DFT results

Compound; Symmetry; Case; Method; Density of states within about 0.4 eV of the Fermi level [states/eV per atom]
WMo2N3; Cmc21; pressure: 2.5 GPa; WC; 0.464